[DFT-r2SCAN] SrSc₂TiO₆ (P-3m1) (remark: doubtful): hole mass (harmonic mean over directions) = 1.605 m_e